First-principles data

## O vacancy with added N near the interface of SiO2 on the polar faces of GaN, amorphous SiO2 on GaN(0001) (Ga face), interface no. 1, 0.7 Å from the interface into the SiO2
HISS results
remark: one site in one model; shallow levels aren't counted
thermodynamically stable charge state for EF at the GaN valence band maximum: 1 e
lowest-energy charge state with the Fermi level at the GaN CBM: -1 e

## N vacancy near the interface of Si3N4 on the polar faces of GaN, amorphous Si3N4 on GaN(000-1) (N face), interface no. 2, 1.4 Å from the interface into the Si3N4
r²SCAN results
remark: one site in one model; shallow levels aren't counted
thermodynamically stable charge state for EF at the GaN valence band maximum: 1 e
lowest-energy charge state with the Fermi level at the GaN CBM: -1 e

## an N vacancy near the interface of Al2SiO5 on GaN(0001), 6.2 Å into the GaN from interface 2, the N face, (000-1), of GaN against Al2SiO5, at a site bonded to 4 Ga
HISS results
remark: one site in one model; shallow levels aren't counted
thermodynamically stable charge state for EF at the GaN valence band maximum: 3 e
lowest-energy charge state with the Fermi level at the GaN CBM: -1 e